Simulation summary

Task: estimate the r²SCAN+rVV10 result for an O atom (in C4H9AlO; bonded to C and Al; accepting an H bond from O) of the adsorbed product of the step O-AlMe(OiPr)* + H → O-AlMe(OCMe2)* + H2 (earlier: AlMe2(OiPr) monomer binds at O-H and loses Me as CH4) on α-cristobalite SiO2(101) with 4.9 single silanols per nm² (coverage 0.61 per nm²) (remark: the product may have lower forms).
Answer: bond length O-C 1.38 Å, bond length O-Al 1.75 Å, hydrogen-bond length from H to its acceptor (accepted from O) 1.64 Å and height above the adsorbate-free surface's top heavy atom 1.2 Å

Q: What does r²SCAN+rVV10 give for an O atom (in a molecule with no bond to the surface; bonded to C; accepting an H bond from O) of intact adsorbed CF3COOH on amorphous Al2O3 with a surface OH density of 7.2 nm⁻² (coverage 0.90 per nm²) (remark: one small patch, and a learned potential made the glass; the surface is metastable, as it has a lower form; at best metastable, as a reacted form is lower)?
A: The bond length O-C is 1.22 Å, the hydrogen-bond length from H to its acceptor (accepted from O) is 1.71 Å and the height above the adsorbate-free surface's top heavy atom is -1.0 Å.

Task: estimate the r²SCAN+rVV10 result for an O atom (bonded to C, and to 2 Hf of the surface) of intact adsorbed MeCHO on amorphous HfO2 with 6.7 OH per nm² (coverage 0.84 per nm²) (remark: one small patch, and a learned potential made the glass; a bond of the surface opens).
Answer: bond length O-C 1.39 Å, shortest bond length O-Hf (to the surface) 2.14 Å, longest bond length O-Hf (to the surface) 2.27 Å and height above the adsorbate-free surface's top heavy atom -1.9 Å

Q: What does r²SCAN+rVV10 give for an O atom (in C5H8O2; bonded to C, and to Si of the surface; accepting an H bond from O) of reacted acetylacetone (enol) (inserted into a surface Si-Si bond) on Si(100)-(2×1), with one NH2 and one H on each dimer, and every NH2 on the same side of the row (coverage 0.85 per nm²) (remark: other products may be lower)?
A: The bond length O-C is 1.44 Å, the bond length O-Si (to the surface) is 1.67 Å, the hydrogen-bond length from H to its acceptor (accepted from O) is 1.78 Å and the height above the adsorbate-free surface's top heavy atom is -0.3 Å.

Q: What does r²SCAN+rVV10 give for an O atom (in CO; bonded to C; one of 2 alike) of reacted Mo(CO)6 (split into C4MoO4 (on Rh) and 2 × CO (on Rh)) on Rh(111) (clean surface) (coverage 1.01 per nm²) (remark: other products may be lower)?
A: The bond length O-C is 1.18 Å and the height above the adsorbate-free surface's top heavy atom is 2.6 Å.

Q: What does r²SCAN+rVV10 give for an O atom (in C9H9O3Ru; bonded to C, and to Ru of the surface; one of 2 alike) of the adsorbed product of the step Ru(dmbd)(CO)3 → C9H9O3Ru* + H* (Ru(dmbd)(CO)3 dissociates at a C-H bond of one of the diene's methyls; dmbd = 2,3-dimethylbutadiene) on 0.25 ML O(hcp)/Ru(0001)-(2×2) (coverage 0.99 per nm²) (remark: the product may have lower forms)?
A: The bond length O-C is 1.25 Å, the bond length O-Ru (to the surface) is 2.11 Å and the height above the adsorbate-free surface's top heavy atom is 0.8 Å.

Q: What does r²SCAN+rVV10 give for an O atom (in C3H5O2; bonded to C, and to Ta of the surface; one of 2 alike) of reacted EtCOOH (split into C3H5O2 (on Ta) and H (on Ta)) on bare cubic TaN(100), distorted (coverage 0.65 per nm²) (remark: the thin slab distorts; the surface is metastable, as it has a lower form; other products may be lower)?
A: The bond length O-C is 1.27 Å, the bond length O-Ta (to the surface) is 2.12 Å and the height above the adsorbate-free surface's top heavy atom is 1.5 Å.

Q: What does r²SCAN+rVV10 give for an O atom (in CO; bonded to C, and to Zn of the surface) of reacted CO (turned into CHO2 (with OH from the slab, on In and Zn)) on amorphous InGaZnO4 with a surface OH density of 6.9 nm⁻² (coverage 0.86 per nm²) (remark: one small patch, and a learned potential made the glass; the surface is metastable, as it has a lower form; other products may be lower)?
A: The bond length O-C is 1.22 Å, the bond length O-Zn (to the surface) is 2.26 Å and the height above the adsorbate-free surface's top heavy atom is -0.3 Å.

Q: What does r²SCAN+rVV10 give for an O atom (bonded to C, and to Al of the surface; accepting an H bond from O) of intact adsorbed hexafluoroacetylacetone (enol) on clean NiAl(110) (coverage 1.08 per nm²)?
A: The bond length O-C is 1.38 Å, the bond length O-Al (to the surface) is 1.85 Å, the hydrogen-bond length from H to its acceptor (accepted from O) is 1.71 Å and the height above the adsorbate-free surface's top heavy atom is 1.9 Å.

Task: estimate the r²SCAN+rVV10 result for an O atom (in C5CrO5; bonded to C and Cr) of reacted Cr(CO)6 (split into C5CrO5 (on Al and Ru) and CO (on Al and Ru)) on clean RuAl(110) (coverage 1.00 per nm²) (remark: other products may be lower).
Answer: bond length O-C 1.22 Å, bond length O-Cr 2.21 Å and height above the adsorbate-free surface's top heavy atom 2.7 Å

Task: estimate the r²SCAN+rVV10 result for a surface O atom (bonded to C of the adsorbate; 1.9 Å above the adsorbate-free surface's top heavy atom) beside reacted CF (split into CO (with O from the slab, on Ir) and F (on Ir)) on Ir(111), with a quarter layer of O in fcc hollows (2×2) (coverage 0.98 per nm²) (remark: other products may be lower).
Answer: bond length O-C (to the adsorbate) 1.14 Å

Task: estimate the r²SCAN+rVV10 result for an O atom (bonded to C and Hf) of intact adsorbed Hf(OMe)4 on W(110) (clean surface) (coverage 0.88 per nm²).
Answer: bond length O-C 1.40 Å, bond length O-Hf 1.92 Å and height above the adsorbate-free surface's top heavy atom 3.9 Å